| compound | space group | method | result | experiment |
|---|---|---|---|---|
| cubic Ca3Cl3Ir | Pm-3m, no. 221 | DFT-HSE06 | calculated lowest direct bandgap 2.49 eV | - |
| tetragonal lithium gallium hydride | I-4, no. 82 | r²SCAN+rVV10 | calculated lowest direct bandgap 5.97 eV | - |
| tetragonal AgTe2Y | P-421m, no. 113 | HSE06+D3 | calculated lowest direct bandgap 1.43 eV; ρ 6.76 g/cm³; formation energy ΔEcp relative to the most competing phases -1 meV atom⁻¹ | density = 6.45 g/cm³ (tetragonal, AgGdTe2 type, X-ray) |
| monoclinic AsO6SbW | Pc, no. 7 | DFT-HSE06 | calculated lowest direct bandgap 2.80 eV | - |
| Ca2MnCdSb2F2 | P-4m2 | DFT-HSE06 | calculated lowest direct bandgap 1.76 eV | - |
| Rb2GeS3 | C2/m | DFT-HSE06 | calculated lowest direct bandgap 3.49 eV | - |
| tetragonal Ag2GeS4Sr | I-42m, no. 121 | DFT-r2SCAN | calculated lowest direct bandgap 1.21 eV | - |
| monoclinic ordered Hf0.5Zr0.5O2 | P21, no. 4 | DFT-r2SCAN | calculated lowest direct bandgap 4.71 eV | - |
| monoclinic Ba3GeS4 | Cm, no. 8 | DFT-r2SCAN | calculated lowest direct bandgap 2.30 eV | - |
| monoclinic lithium potassium tungstate | Cc, no. 9 | DFT-HSE06 | calculated lowest direct bandgap 6.53 eV | - |
| monoclinic KO4TlW | C2/c, no. 15 | DFT-HSE06 | calculated lowest direct bandgap 5.01 eV; calculated band gap in the presence of spin-orbit coupling 4.63 eV | - |
| tetragonal Ga2GeS | I-42d, no. 122 | DFT-HSE06 | calculated lowest direct bandgap 1.57 eV | - |